DFT results

With WC, we obtain for TaAl12 (space group Im-3) a density of electronic states g(E) within roughly 0.4 eV on either side of the Fermi level of 0.460 states/eV per atom.

Calculations on ReMoO6 (space group P4212) with GGA-PBE yield a density of electronic states g(E) within roughly 0.4 eV on either side of the Fermi level of 0.152 states/eV per atom.